Computed values

When bis(ethylcyclopentadienyl)ruthenium adsorbed on a full inhibitor layer of aniline (bound by aniline + OH* → C6H6N* + H2O; 4.6 per nm²), less one molecule per cell, on hydroxylated monoclinic HfO2(-111) surface with 2.3 terminal and 2.3 bridging OH groups per nm² (1.31 nm² supercell, gas pressure 10 Pa) is calculated with transition-state theory on optB88-vdW//r2SCAN+rVV10 (remark: not checked against measurements; with estimated vibrations), the common logarithm of the fraction of sites occupied by the intact molecule at equilibrium at 250 °C, disregarding reactions is -5.3. When tricarbonyl(trimethylenemethane)ruthenium adsorbed on a full inhibitor layer of (3-aminopropyl)triethoxysilane (bound by APTES + H* → SiC7H18NO2* + C2H6O; 0.7 per nm²) on methylated amorphous SiO2 as a model for SiOCH, with 2.8 Si–CH3 nm⁻² and 1.4 OH nm⁻² (1.45 nm² supercell, gas pressure 10 Pa) is calculated with transition-state theory on rev-vdW-DF2//r2SCAN+rVV10 (remark: not checked against measurements; one patch of a glass that a learned potential made; the slab may have a lower form; with estimated vibrations), the common logarithm of the fraction of sites occupied by the intact molecule at equilibrium at 250 °C, disregarding reactions is -8.7. We ran transition-state theory on optB88-vdW//r2SCAN+rVV10 on tricarbonyl(trimethylenemethane)ruthenium adsorbed on a full inhibitor layer of octylphosphonic acid (bound by OctPO3H2 → PC8H18O3* + ½ H2; 5.4 per nm²) on clean (111) facet of Cu (1.48 nm² supercell, gas pressure 10 Pa) (remark: not checked against measurements; with estimated vibrations) and found that its common logarithm of the fraction of sites occupied by the intact molecule at equilibrium at 250 °C, disregarding reactions is -10.2. We ran transition-state theory on r2SCAN+rVV10 on MoO2Cl2 adsorbed on a full inhibitor layer of (dimethylamino)trimethylsilane (bound by SiMe3(NMe2) → SiC3H9* + C2H6N*; 1.2 per nm²), less one molecule per cell, on (2×1)-O/W(110) with 1/2 ML of O at 3-fold sites (1.70 nm² supercell, gas pressure 10 Pa) (remark: not checked against measurements; with estimated vibrations) and found that its common logarithm of the fraction of sites occupied by the intact molecule at equilibrium at 400 °C, disregarding reactions is 0.0. We ran transition-state theory on rev-vdW-DF2//r2SCAN+rVV10 on dicarbonyl(cyclopentadienyl)(ethyl)ruthenium adsorbed on a full inhibitor layer of butanethiol (bound by BuSH → C4H9S* + ½ H2; 5.6 per nm²), less one molecule per cell, on pristine (100) surface of TiN (1.78 nm² supercell, gas pressure 10 Pa) (remark: not checked against measurements; its electronic state is in doubt; the reference layer relaxed to a lower form; with estimated vibrations) and found that its common logarithm of the fraction of sites occupied by the intact molecule at equilibrium at 250 °C, disregarding reactions is -10.8. We ran transition-state theory on r2SCAN+rVV10 on TiBr4 adsorbed on a full inhibitor layer of butanethiol (bound by BuSH → C4H9S* + ½ H2; 5.7 per nm²) on clean (0001) facet of Ru (1.57 nm² supercell, gas pressure 10 Pa) (remark: not checked against measurements; with estimated vibrations) and found that its common logarithm of the fraction of sites occupied by the intact molecule at equilibrium at 400 °C, disregarding reactions is -8.1. We ran transition-state theory on rev-vdW-DF2//r2SCAN+rVV10 on HfCl4 adsorbed on a full inhibitor layer of octylphosphonic acid (bound by OctPO3H2 + NH2* → PC8H18O3* + NH3; 4.3 per nm²), less one molecule per cell, on amorphous Si3N4 with 4.3 NH2 and 4.3 NH per 100 Å² of surface (1.16 nm² supercell, gas pressure 10 Pa) (remark: not checked against measurements; one patch of a glass that a learned potential made; the reference layer relaxed to a lower form; the slab has a lower form; with estimated vibrations) and found that its common logarithm of the fraction of sites occupied by the intact molecule at equilibrium at 250 °C, disregarding reactions is -10.4.